First-principles data

- zinc-blende AlAs [#216], Ga hopping between interstitial positions, path: the lowest for long-range travel, charge +1: HSE06 (remark: not checked against measurements) E_mig 1.33 eV, activation volume for migration (positive when the barrier increases with pressure) 7.5 Å³, biaxial strain sensitivity of the activation energy for migration, (001) plane, tension positive, signed minimum over orientations -43 meV/%, strain derivative of the migration barrier for biaxial strain in the (001) plane (tensile positive), maximum over orientations -25 meV/%, smallest signed change in migration barrier per unit tensile strain over all orientations, uniaxial stress along [110] -87 meV/%, maximum strain derivative of the migration barrier over orientations, uniaxial stress along [110] (tensile strain positive) 45 meV/%
- Au [#225], Li diffusing by the vacancy mechanism, on Au's site, paired with a vacancy of Au: optB86b-vdW on r²SCAN geometries (remark: not checked against measurements) activation energy for migration in three dimensions 0.60 eV, highest saddle-point energy for solute jumps, relative to the most stable solute–vacancy pair 0.39 eV, vacancy–solute binding energy, positive for attraction -0.01 eV